Ba2SrCaS4 in Cmmm
functional: DFT-PBEsol
static εr: 18.8

ZrSnPtSe6 in Cm
functional: HSE06+D3(BJ)
calculated direct band gap: 1.206 eV

Ir₄Se₃SF₄ in R3m, No. 160
functional: HSE06+D3
crystallographic density Dx: 9.038 g/cc
average nearest-neighbor distance: 2.286 Å
cell parameter a: 6.847 Å
lattice parameter c: 15.12 Å
average distance from S to its 3 nearest neighbors: 2.242 Å
average distance from Se to its 3 nearest neighbors: 2.357 Å

Zr2PdNi3In2 in P-4m2
functional: DFT-PBEsol
V/N: 15.7 Å³ per atom